Computed values

crystal, space group, system, theory, remark, result
orthorhombic InBa₂SbSe₅, Cmc2₁, "In vacancy (V_In), in the growth that favours it most", r2SCAN+rVV10 with HSE06 band edges, "further charges may be stable; By its imaginary polar vibration the perfect crystal would distort at 0 K, and these numbers are for the undistorted form", formation energy with Fermi level at valence band top (charge +3) 0.58 eV; formation energy with Fermi level at valence band top (charge +1) 0.87 eV; formation energy with Fermi level at valence band top (charge -1) 1.82 eV; formation energy with Fermi level at valence band top (charge -3) 2.77 eV
orthorhombic pentafluorophenylsilver, Cmcm, "S at the F position (S_F), site 8g at 0.24 0.4 0.25, in the growth that favours it most", r2SCAN+rVV10 with HSE06 band edges, -, formation energy with Fermi level at valence band top (charge +1) 1.00 eV; formation energy with Fermi level at valence band top (charge 0) 1.08 eV; formation energy with Fermi level at valence band top (charge -1) 2.82 eV
low-temperature Ru₂Ge₃, -, "interstitial H (Hᵢ), in the growth that favours it most", r2SCAN with HSE06 band edges, -, formation energy with Fermi level at valence band top (charge +1) 0.99 eV; formation energy with Fermi level at valence band top (charge 0) 1.86 eV
ZnPtF6, R-3, "S on F's site, in the growth that favours it most", r2SCAN with HSE06 band edges, -, formation energy with Fermi level at valence band top (charge +2) 1.48 eV; formation energy with Fermi level at valence band top (charge +1) 1.65 eV; formation energy with Fermi level at valence band top (charge 0) 3.20 eV; formation energy with Fermi level at valence band top (charge -1) 6.68 eV